First-principles data

ordered Rb2Te0.5S0.5Se2 (space group Cm, No. 8) by HSE06 -> heat of formation -0.88 eV per atom
TiPdGe (space group P-6m2), neutral Ge vacancy, 36-atom cell by revTPSS -> average DOS within approximately ±0.4 eV of the Fermi level 0.703 states/eV per atom
NpI3 (space group Cmcm, No. 63), 2D slab, 2 layers by r2SCAN+D3(BJ) -> electron affinity (EA) 4.14 eV
YCo2Zn (space group R3m), (11-20) surface, 6.0 Å film by r2SCAN -> average DOS within approximately ±0.2 eV of the Fermi level 0.684 states/eV per atom, spin polarization near the Fermi level -36.29 %, largest atomic spin magnetic moment 1.722 Bohr magnetons
Ag6TaNbS8 (space group P-4m2), neutral Cu interstitial, 32-atom cell, from the pure elements by HSE06 (remark: doubtful: it includes the strain energy of another functional's geometry) -> ΔEf 1.36 eV
Fe2Si (space group P4/mmm, No. 123), (101)-oriented surface, 10.5 Å film by PBEsol -> average DOS within approximately ±0.2 eV of the Fermi level 0.767 states/eV per atom, spin polarization near the Fermi level -0.73 %, largest atomic spin magnetic moment 2.628 Bohr magnetons
Rh2Ru (space group I4/mmm, No. 139), neutral Rh vacancy, 27-atom cell, Ru-rich by MS-B86bl (remark: doubtful: it includes the strain energy of another functional's geometry) -> ΔEf 2.79 eV
Y2SnC (space group P63/mmc), (10-10) surface, 12.4 Å film by r2SCAN -> average nearest-neighbor distance 2.610 Å, slab thickness d between the centres of the outermost atoms 11.18 Å, shortest nearest-neighbor distance 2.350 Å
Al3AuPt2Zr3 (space group P31m, No. 157) by r2SCAN -> average DOS within approximately ±0.4 eV of the Fermi level 0.483 states/eV per atom
BaCaMg (space group I4mm), neutral Ba vacancy, 27-atom cell, from the pure elements by PET-OMat-S (machine-learned potential) -> ΔEf 1.11 eV
Au7GaSn2Sb2 (space group I4/mmm), neutral Sn-on-Au antisite (6-fold site), 24-atom cell, from the pure elements by PET-OMat-S (machine-learned potential) -> ΔEf 0.51 eV
Sr2CaMoO6 (space group P21/c), Ag substituting for Ca, 1 in 4 by r2SCAN -> unit-cell edge length a 5.763 Å, b-axis lattice constant 5.884 Å, c 9.929 Å, mean distance between the dopant and its 6 nearest neighbours 2.282 Å, relative variation of the volume per atom -0.427 %
Cu3Al2Mo (space group C2, No. 5) by HSE06 (remark: doubtful: the cell and its end members may not have kept one structure) -> E_mix (ref. MoAl5 and MoCu5, both R32) -12.46 meV per atom
Sc3PdPt2Sn3 (space group P-62m) by PET-OMAD-S (machine-learned potential) -> single-crystal elastic constant C44 68.56 GPa, largest normal-mode wavenumber at the simulation cell's Brillouin-zone center 223.2 cm^-1, Poisson's ratio (Voigt–Reuss–Hill average) 0.309, polycrystalline longitudinal elastic wave velocity vl 4.451 km s⁻¹, S-wave velocity of the polycrystalline material 2.341 km s⁻¹, Debye temperature from elastic constants 292.5 K
Ti3HfN (space group Pmn21, No. 31), neutral N vacancy, 30-atom cell, from the pure elements by HSE06 (remark: doubtful: it includes the strain energy of another functional's geometry) -> ΔEf 4.43 eV
ordered HfTa0.5Nb0.5C2 (space group R-3m, No. 166), neutral Hf vacancy, 32-atom cell by optB88-vdW -> average DOS within approximately ±0.4 eV of the Fermi level 0.239 states/eV per atom
AlCo2Si2 (space group P-3m1, No. 164), Sb on the Co site, 1 in 12 by HSE06 -> average DOS within approximately ±0.4 eV of the Fermi level 0.175 states/eV per atom
gamma-AlTi (space group P4/mmm, No. 123), Cu on the Ti site, 1 in 16 by r2SCAN -> average DOS within approximately ±0.4 eV of the Fermi level 0.771 states/eV per atom
Pd2B (space group Pnnm, No. 58), (001)-oriented surface, 7.8 Å film by r2SCAN -> surface energy σ 2.01 J/m2
Tl2PdCl6 (space group Fm-3m, No. 225), (111)-oriented surface, 11.2 Å film by optB88-vdW -> IP 7.17 eV
Hf2AlN MAX phase (space group P63/mmc), neutral N interstitial, 32-atom cell, from the pure elements by PBEsol -> ΔEf -0.77 eV
Sn2Pd6Sc (space group P-62m, No. 189), (10-10)-oriented surface, 19.4 Å film by PBEsol -> electron work function 4.74 eV
InPt2Hf2Sb (space group I-42d, No. 122), (110)-oriented surface, 8.9 Å film by mBEEF -> electron work function 4.36 eV
Sr2CaBN3 (space group P4/mmm), (110) surface, 7.8 Å film by HSE06 -> calculated Eg (direct) 1.804 eV
Sc2C (space group P-3m1, No. 164), (10-10)-oriented surface, 8.5 Å film by PBEsol -> calculated electronic band gap 0.00 eV
Ca2IrPd3Ga4 (space group P-4m2), neutral Ir-on-Pd antisite (4-fold site), 30-atom cell by r2SCAN -> average DOS within approximately ±0.4 eV of the Fermi level 0.382 states/eV per atom
Ti3InN (space group R-3m), S substituting for N, 1 in 7 by SevenNet-l3i5 (machine-learned potential) -> substitution energy 1.36 eV
CrNaCs2F6 (space group Fm-3m, No. 225), (110)-oriented surface, 6.1 Å film by r2SCAN+rVV10 -> largest atomic spin magnetic moment 2.504 Bohr magnetons
Bi2Ti (space group I4/mcm, No. 140), (101)-oriented surface, 8.9 Å film by r2SCAN+rVV10 -> average DOS within approximately ±0.2 eV of the Fermi level 0.684 states/eV per atom
Mg12PtIn3 (space group P4/mmm), Sn substituting for In (site 2 of 2), 1 in 6 by optB86b-vdW (remark: doubtful: it includes the strain energy of another functional's geometry) -> substitution energy -0.28 eV
V3Fe (space group Pm-3n), Zn substituting for Fe, 1 in 8 by r2SCAN -> unit-cell edge length a 4.631 Å, mean distance between the dopant and its 12 nearest neighbours 2.644 Å, relative variation of the volume per atom 1.034 %
Ni3Pt3Al2 (space group Fmmm) by optB88-vdW -> magnetic moment per atom 0.14 μB per atom